Calculated properties

Formula; Case; Theory; Remark; log10 of the forward rate constant in s⁻¹ at 200 °C; log10 of the forward rate constant in s⁻¹ at 300 °C; log10 of the forward rate constant in s⁻¹ at 400 °C; log₁₀(k_−1/s⁻¹), reverse step, per site with θ = 1 for each reacting adsorbate, T = 300 °C
*SiH2N(C(CH3)(NCH3))(CH3) → *Me-amd + *SiH2 over Ru(10-11); Me-amd: N,N'-dimethylacetamidinate; harmonic transition-state theory on RPBE//rev-vdW-DF2; -; 7.9; 8.9; 9.5; 2.8
reaction Si(CH3)(N(CH3)2)* → SiN(CH3)2* + CH3* on Mo(110); -; harmonic transition-state theory on rev-vdW-DF2; this method missed its lab check on barriers; 3.9; 5.5; 6.7; 2.4